DFT results

Compound & Space group & Method & Result \\
\hline
CdHgZn$_4$Se$_2$Te$_4$ & C2, monoclinic & MACE-MPA-0 (machine-learned potential) & formation energy -0.5 eV/atom \\
NbAgRu & P6$_3$/mmc, hexagonal & r2SCAN meta-GGA & lowest optical phonon at the zone centre (negative if imaginary) -67.44 cm⁻¹ \\